Simulation summary

| compound | symmetry | theory | bulk modulus B0 [GPa] |
|---|---|---|---|
| ordered Cs1.5Rb0.5PbGe | C2 | r2SCAN+rVV10 | 13 |
| AlSnF5 | P21 | r²SCAN | 40 |
| Zr4Pd2N | Fd-3m | r²SCAN | 164 |
| Mg2InH2 | I4/mmm | PBEsol | 51 |